First-principles data

* LaCeBi in I4/mmm: r2SCAN meta-GGA V/N 33.2 A^3/atom